DFT results

Task: estimate the r2SCAN result for Ni at the Pt position (site 2 of 3) in Co1 Pt3 Si4 Ti4 [Pm, #6] (site fraction 1/6).
Answer: average DOS within approximately ±0.4 eV of the Fermi level 0.540 states/eV per atom

Task: estimate the r2SCAN result for a neutral Mo vacancy in TaNbMoP3 [Cm] (36-atom cell).
Answer: mean radial displacement of the defect's first coordination shell (positive outward) 0.001 angstrom and largest displacement of a host atom 0.064 angstrom

Task: estimate the HSE06 result for Cd at the Ga position (5-fold site) in Al4 Ba2 Ga3 Zn1 [C222, #21] (site fraction 1/9).
Answer: average DOS within approximately ±0.4 eV of the Fermi level 0.271 states/eV per atom

Q: What does HSE06 give for a (010) film of TlCdSb (about 10 Å thick, with Na for the outermost Tl)?
A: The theoretical energy gap is 0.93 eV.